Simulation summary

When an extra hydrogen atom in an interstitial position near the boundary between SiO$_2$ (amorphous) and MoS$_2$ (monolayer) (z = 7.7 Å into a-SiO$_2$ (z = 0 at interface 2), nearest bonded atoms 1 O at q = +1 and 1 Si at q = -1) is calculated with TASK (remark: one site in one model; shallow levels aren't counted), the stable charge with the Fermi level at the VBM of monolayer MoS2 is 1 e and the stable charge with the Fermi level at the CBM of monolayer MoS2 is -1 e.